{"formula": "pristine Cu(111) against a methylated amorphous SiO2 model of SiOCH bearing 2.8 Si-CH3 and 1.4 OH groups per nm²", "case": "initial uptake of bis(ethylcyclopentadienyl)ruthenium after the inhibitor trichloro(propyl)silane (100 Pa; a layer with a one-molecule gap in each cell wherever it stays), precursor pressure at the surface 10 Pa", "xc": "transition-state theory on r²SCAN+rVV10 (no better than guessing on published processes)", "remark": "this method missed its lab check on sticking probabilities; first steps on ideal surfaces, not a film's selectivity; one patch of a glass that a learned potential made; the slab may have a lower form; this approach missed its lab check on selectivity; uptake on Cu(111) may be too high; uptake on SiOCH may be too high", "log10 of the uptake rate on Cu(111) over that on SiOCH (250 °C)": 15.0}